DFT results

According to AM05, wurtzite SiGe (space group P63mc) (remark: doubtful: it includes the strain energy of another functional's geometry) has an energy difference ΔE with respect to the Cm phase of 15.58 meV atom⁻¹.